According to r²SCAN, a (0 1 0)-oriented monoclinic Ti3V2C5 surface (C2/m, monoclinic) (film thickness 4.2 Å) has a density of states N(E) averaged over approximately EF ± 0.2 eV of 0.447 states/eV per atom. At the BEEF-vdW level, a (100) film of SrPt2ZnGe (about 9 Å thick (on the ordered crystal's own axes), with Ir for the outermost Pt) (remark: doubtful) shows a density of states N(E) averaged over approximately EF ± 0.2 eV of 0.406 states/eV per atom. At the HSE12 level, a (11-20)-oriented trigonal Ag4CuIn surface (P3m1, trigonal) (film thickness 4.4 Å) (remark: doubtful) shows a density of states N(E) averaged over approximately EF ± 0.2 eV of 0.237 states/eV per atom. At the GAM level, a (1 0 0)-oriented tetragonal Fe4Pd5 surface (I4/mmm, tetragonal) (film thickness 8.0 Å) shows a density of states N(E) averaged over approximately EF ± 0.2 eV of 0.911 states/eV per atom, an electron spin polarization in an energy window around EF of -74.83 % and a largest local magnetic moment (spin contribution) of 3.127 Bohr magnetons.